{"compound": "Sn substituting for Si at the (110) twin boundary in MnP-type NiSi", "system": "substituting on the most open Si site, one solute atom per 0.68 nm²", "method": "r2SCAN", "remark": "not checked against measurements", "segregation energy relative to a substitutional site in bulk NiSi (negative = favorable segregation) [eV]": -0.12}